{"compound": "NiAl", "space_group": "No. 221", "system": "step along [011] on the Al-terminated (100) surface, unreconstructed, one layer high", "method": "LDA on rescaled PBEsol geometries", "remark": "the same calculation in r2SCAN+rVV10 missed its lab check; not converged with the slab's thickness or the k-mesh; sensitive to numerical error, as the lowest step costs so little", "ratio of this step's formation energy per unit length to that of the step along [010]": 7.57}